First-principles data

tetragonal Sr₂ScTaO₆ (P4/mmm) (ε_[001] = +1%, uniaxial) was studied in DFT-PBEsol, where its energy relative to the unstrained cell equals 1.000 meV/atom and its uniaxial stress, positive in tension equals 2.715 GPa.